Simulation summary

| compound | symmetry | case | observed | method | remark | result |
|---|---|---|---|---|---|---|
| CrSi₂ | I4/mmm | - | - | AM05 | - | density of states within about 0.4 eV of the Fermi level 0.166 states/eV per atom |
| BAlIn₂Sb₂As₂ | Amm2 | - | - | DFT (PBEsol) | - | density of states within about 0.4 eV of the Fermi level 0.127 states/eV per atom; energy of mixing from BAl3Sb2As2 and BIn3Sb2As2 in the Amm2 structure -3.410 meV/atom |
| AlWNbC | P6̄m2 | N_C defect, 1 in 8 | - | r2SCAN meta-GGA | - | density of states within about 0.4 eV of the Fermi level 0.457 states/eV per atom |
| Hf2S2SeTe | P3m1 | - | - | optB88-vdW | - | density of states within about 0.4 eV of the Fermi level 0.196 states/eV per atom |
| MnB₂ | P6/mmm | C_B defect, 1 in 16 | - | DFT (PBEsol) | - | density of states within about 0.4 eV of the Fermi level 0.336 states/eV per atom; net spin moment of the cell 0.000 μB; largest spin moment on one atom 2.218 μB |
| Ga₄RuLi | P4/mmm | Mn_Li defect, 1 in 4 | - | DFT (PBE) | - | density of states within about 0.4 eV of the Fermi level 0.370 states/eV per atom; spin polarisation near the Fermi level 4.99 %; net spin moment of the cell 1.953 μB; largest spin moment on one atom 2.133 μB |
| Sc₅Si₃ | P6₃/mcm | Ti_Sc defect (8-fold site), 10% Ti | - | DFT-LDA | doubtful: the average over energy may be far from the value at the Fermi level itself, and can even change the other way | density of states within about 0.4 eV of the Fermi level 0.806 states/eV per atom |
| MoTaSSe₃ | P3m1 | under +1% of biaxial strain in the (0001) plane | - | DFT-LDA | doubtful | density of states within about 0.4 eV of the Fermi level 0.366 states/eV per atom |
| Al₁₂PtCu₃ | Im3̄m | - | - | DFT (PBE) | - | density of states within about 0.4 eV of the Fermi level 0.344 states/eV per atom; energy of mixing from CuAl3 and PtAl3 in the Pm-3m structure -5.227 meV/atom |
| Ni₃Sb₄ | C2/m | - | - | DFT (PBE) | - | density of states within about 0.4 eV of the Fermi level 0.516 states/eV per atom |
| rhombohedral B₁₃C₂ | - | C_B⁰ defect (next to 5 B and 1 C), 30-atom cell | - | DFT (PBEsol) | doubtful: the average over energy may be far from the value at the Fermi level itself, and can even change the other way | density of states within about 0.4 eV of the Fermi level 0.141 states/eV per atom |
| L12 Au₃Pt | - | Ni_Pt defect, 1 in 8 | - | SCAN | doubtful | density of states within about 0.4 eV of the Fermi level 0.484 states/eV per atom |
| MoPI | P6₃mc | S_I defect, 1 in 8 | - | rev-vdW-DF2 | - | density of states within about 0.4 eV of the Fermi level 0.263 states/eV per atom |
| Zn₂Pt | Fm3̄m | Hᵢ⁰ defect, 24-atom cell | - | DFT (PBE) | - | density of states within about 0.4 eV of the Fermi level 0.307 states/eV per atom |
| Bi₃Na | P6₃/mmc | - | - | DFT (PBEsol) | - | density of states within about 0.4 eV of the Fermi level 0.430 states/eV per atom |
| Hf2CSn MAX phase | P63/mmc | neutral Hf vacancy, 32-atom cell | - | DFT (PBEsol) | - | density of states within about 0.4 eV of the Fermi level 0.305 states/eV per atom |
| hcp Co | P63/mmc | under -3% of biaxial strain in the (0001) plane | unstrained Co (P63/mmc): ordered moment = 1.72 μB (for Co, 0 K, neutron diffraction) | PBE+rVV10L | - | density of states within about 0.4 eV of the Fermi level 1.020 states/eV per atom; spin polarisation near the Fermi level -55.02 %; largest spin moment on one atom 1.589 μB |
| Fe₄S₂TeSe | - | 2D sheet | - | DFT (PBEsol) | doubtful | density of states within about 0.4 eV of the Fermi level 0.679 states/eV per atom |
| Pd₃PtSi₂Ge₂ | Cmc2₁ | - | - | LAK | - | density of states within about 0.4 eV of the Fermi level 0.256 states/eV per atom |
| ordered Sn₀.₅Ge₀.₅ | P6₃mc | Oᵢ⁰ defect, 36-atom cell | - | rSCAN | - | density of states within about 0.4 eV of the Fermi level 0.042 states/eV per atom |
| In₃PSb₂ | P3m1 | - | - | DFT (PBEsol) | - | density of states within about 0.4 eV of the Fermi level 0.068 states/eV per atom; shear modulus (Hill average) 22.13 GPa; Young's modulus (Hill average) 57.57 GPa; elastic constant C11 80.42 GPa; elastic constant C12 33.39 GPa; elastic constant C13 28.69 GPa |
| ReMoS₄ | Pmma | - | - | PBE+D3(BJ) | - | density of states within about 0.4 eV of the Fermi level 0.412 states/eV per atom |
| Ti₅Ge₃ | P6₃/mcm | Mg_Ti defect (8-fold site), 1 in 20 | - | WC | - | density of states within about 0.4 eV of the Fermi level 0.744 states/eV per atom |
| hexagonal ReB₂ | P6₃/mmc | Oᵢ⁰ defect, 54-atom cell | - | r2SCAN meta-GGA | - | density of states within about 0.4 eV of the Fermi level 0.192 states/eV per atom |
| NbTaCN | P3m1 | O_N defect, under -0.5% of biaxial strain in the (0001) plane, 11.1% O | - | rev-vdW-DF2 | - | density of states within about 0.4 eV of the Fermi level 0.379 states/eV per atom |
| Chevrel-phase Mo₆BaS₈ | - | v_S⁰ defect (4-fold site), 30-atom cell | - | BLYP | doubtful: the cells may differ in a second way, such as a distortion that only some of them made, so their differences needn't come from the stated change | density of states within about 0.4 eV of the Fermi level 0.429 states/eV per atom |
| RuCuAl2 | P4/mmm | Si substituting for Al, 1 in 16 | - | DFT (PBEsol) | - | density of states within about 0.4 eV of the Fermi level 0.298 states/eV per atom |
| HfSnZrTiS8 | P2/m | - | - | r2SCAN meta-GGA | - | density of states within about 0.4 eV of the Fermi level 0.076 states/eV per atom |
| PtPBr | P3m1 | S_Br defect, 1 in 9 | - | PBE+D3(BJ) | - | density of states within about 0.4 eV of the Fermi level 0.245 states/eV per atom |
| ReMo₃S₆Se₂ | Cm | - | - | PBE+D3(BJ) | doubtful: it relaxed to a cell whose proportions differ from the given one's by over 8% | density of states within about 0.4 eV of the Fermi level 0.254 states/eV per atom |
| ZnGeAs₂ | R3m | As_Ge⁰ defect, 28-atom cell | - | r2SCAN meta-GGA | - | density of states within about 0.4 eV of the Fermi level 0.178 states/eV per atom |
| AlNiCoRu | F4̄3m | - | - | MS2 | - | density of states within about 0.4 eV of the Fermi level 0.683 states/eV per atom; spin polarisation near the Fermi level 17.09 %; largest spin moment on one atom 1.282 μB |